Compound & Space group & experiment & Method & Result \\
\hline
Ba$_{3}$Ca$_{8}$Sr$_{2}$ & C2/m, No. 12 & - & DFT-r2SCAN & calculated E$_{gap}$ 0.00 eV \\
H$_{2}$IO$_{2}$Y & P2$_{1}$/m, No. 11 & - & r²SCAN+rVV10 & elastic stiffness C46 1.4 GPa \\
ordered ScMg$_{0.75}$Zn$_{0.25}$ & P4/mmm, No. 123 & - & DFT-r2SCAN & magnetic moment per atom 0.00 Bohr magnetons per atom \\
Cu$_{2}$IrSr & R$\bar{3}$m, No. 166 & - & DFT-r2SCAN & Fermi-level DOS including spin-orbit effects 0.53 per eV per atom \\
InSiTe$_{3}$ & C2/m, No. 12 & - & r²SCAN+rVV10 & occupation n_5p per Te atom 4.2; DOS-weighted average of E − E$_{VBM}$ over occupied Te 5p states -2.20 eV \\
Ag$_{4}$GaIn$_{3}$Sr$_{2}$ & P$\bar{4}$m2, No. 115 & - & DFT-r2SCAN & real dielectric function ε$_{1}$(633 nm) -16; ε″(633 nm) 8.9 \\
Au$_{3}$InSb$_{2}$ & I4/mmm, No. 139 & - & DFT-r2SCAN & occupation n_5d per Au atom 9.6; occupied Au 5d band center relative to the Fermi level -4.72 eV; occupation n_5s per In atom 1.5; occupied In 5s band center relative to the Fermi level -4.96 eV; occupation n_5p per In atom 1.8; occupied In 5p band center relative to the Fermi level -3.74 eV \\
Ca$_{2}$MgPd$_{3}$Sn$_{4}$ & P$\bar{4}$m2, No. 115 & - & DFT-r2SCAN & orbital-resolved DOS at E$_{F}$ for Ca 3d (eV⁻¹ per Ca atom) 0.35; orbital-resolved DOS at E$_{F}$ for Pd 4d (eV⁻¹ per Pd atom) 0.26; orbital-resolved DOS at E$_{F}$ for Sn 5s (eV⁻¹ per Sn atom) 0.057; orbital-resolved DOS at E$_{F}$ for Sn 5p (eV⁻¹ per Sn atom) 0.60 \\
Cu$_{3}$Mn$_{4}$O$_{12}$Zn & Im$\bar{3}$, No. 204 & - & r²SCAN+U & minimum manganese–oxygen bond distance d$_{min}$ 1.89 Å; minimum copper–oxygen bond distance d$_{min}$ 1.93 Å; minimum zinc–oxygen bond distance d$_{min}$ 2.50 Å \\
Cl$_{8}$KTl$_{2}$U & P2/m, No. 10 & - & DFT-HSE06 & calculated lowest direct bandgap 1.96 eV \\
GeRu$_{4}$Ta$_{3}$ & Pmmm, No. 47 & - & DFT-r2SCAN & real dielectric function ε$_{1}$(633 nm) 17; ε″(633 nm) 25 \\
Ag$_{2}$La$_{3}$Zn$_{3}$ & Cmcm, No. 63 & - & DFT-r2SCAN & orbital-resolved DOS at E$_{F}$ for La 5d (eV⁻¹ per La atom) 1.58; orbital-resolved DOS at E$_{F}$ for La 4f (eV⁻¹ per La atom) 0.17; orbital-resolved DOS at E$_{F}$ for Ag 4d (eV⁻¹ per Ag atom) 0.064; orbital-resolved DOS at E$_{F}$ for Zn 3d (eV⁻¹ per Zn atom) 0.012 \\
MnO$_{6}$PtSr$_{2}$ & I4/m, No. 87 & - & r²SCAN+U & Fermi-level DOS including spin-orbit effects 0.32 per eV per atom \\
AlSnTi$_{2}$ & I$\bar{4}$m2, No. 119 & - & DFT-r2SCAN & unscreened Drude plasma frequency ħω_p 3.66 eV; smallest principal value of unscreened ħω_p 3.58 eV; lowest plasmon frequency 16.36 eV; solar absorptivity of the opaque material 47 %; visible light transmission (VLT) through a 10 nm film 25 %; width of the hyperbolic frequency range 0.00 eV \\
Cu$_{4}$O$_{5}$Pt & P2/m, No. 10 & - & DFT-r2SCAN & elastic stiffness C11 183 GPa; elastic stiffness C12 141 GPa; elastic stiffness C13 156 GPa; elastic stiffness C22 385 GPa; elastic stiffness C23 138 GPa; elastic stiffness C33 180 GPa \\
Mn$_{5}$O$_{22}$P$_{6}$ & P2$_{1}$/c, No. 14 & - & r²SCAN+U & average Bader charge of Mn 1.88 e; average Bader charge of P 3.88 e; average Bader charge of O -1.49 e \\
Cs2MnSe3 & Cmcm & - & r²SCAN+rVV10 & saturation magnetic polarisation J$_{s}$ 0.18 T; P(E$_{F}$) 100 % \\
Fr$_{2}$Ni$_{3}$S$_{4}$ & Fmmm, No. 69 & - & DFT-HSE06 & calculated lowest direct bandgap 2.78 eV; calculated band gap including spin-orbit coupling 2.41 eV; calculated minimum direct band gap with spin-orbit coupling 2.78 eV \\
Br$_{2}$Cr$_{4}$O$_{7}$Si$_{2}$ & Pc, No. 7 & - & r²SCAN+U & calculated E$_{gap}$ 1.79 eV \\
Cr5S4 & I4/m & - & DFT-r2SCAN & ρλ figure of merit along the worst transport axis 45.0 ×10⁻¹⁶ Ω m² \\
YMnSi2 & Cmcm & - & DFT-r2SCAN & formation energy -0.65 eV atom⁻¹ \\
Tl2S & P31m & Tl2S (R-3): band gap 1.2 eV & DFT-r2SCAN & E$_{g}$ (r2SCAN, no SOC) 1.20 eV \\
C$_{12}$H$_{24}$CuN$_{10}$O$_{8}$ & P$\bar{1}$, No. 2 & - & r²SCAN+rVV10 & elastic stiffness C11 21.7 GPa; elastic stiffness C12 10.9 GPa; elastic stiffness C13 14.0 GPa; elastic stiffness C22 57.9 GPa; elastic stiffness C23 47.8 GPa; elastic stiffness C33 70.7 GPa \\
Bi$_{2}$CrMgO$_{6}$ & P$\bar{1}$, No. 2 & - & r²SCAN+U & DOS at the Fermi level 0.069 per eV per atom \\